Simulation summary

r2SCAN molecular dynamics run on initially bare Si(100), with buckled dimers (p(2×2)), then modified (added Br: 13.5 per nm²), recoil ejection of Si2Br5 from the surface, kick along the outward normal to the group Si2Br5 as a whole, which has 1 Si-Si bond to the surface and whose Si lies 3.48 Å below the highest atom, 1.18 nm² cell at 0 K, one trajectory after a recoil of 1.925 eV (remark: may be off, as the trajectory didn't conserve energy well) finished: magnetic moment summed over the atomic spheres of the Si₂Br₅ at 59.45 fs = 0.00 μ_B, magnetic moment summed over the atomic spheres of the Si₂Br₅ at 138.94 fs = 0.00 μ_B, magnetic moment summed over the atomic spheres of the Si₂Br₅ at 365.5 fs = 0.48 μ_B, magnetic moment summed over the atomic spheres of the Si₂Br₅ at 683.47 fs = 0.50 μ_B, magnetic moment summed over the atomic spheres of the Si₂Br₅ at 961.7 fs = 0.48 μ_B, magnetic moment summed over the atomic spheres of the Si₂Br₅ at 1231.97 fs = 0.49 μ_B